Computed values

## Hf3ZrSn2 in P-4m2, -1% biaxial strain in the (001) plane
r²SCAN results
unit-cell parameter a: 4.103 Å
c-axis length: 7.913 Å
density ρ: 10.77 g/cm3
mean nearest-neighbour (NN) spacing: 2.911 Å
shortest Zr–neighbor distance in the first coordination shell: 2.901 Å
first-shell Zr bond distance (max.): 3.015 Å

## AuPS2 in Pm
HSE06+D3 results
unit-cell parameter a: 5.496 Å
unit cell dimension b: 3.215 Å
c-axis length: 5.541 Å
density ρ: 5.276 g/cm3
mean nearest-neighbour (NN) spacing: 2.102 Å
interaxial angle β in the conventional cell: 110.1 degrees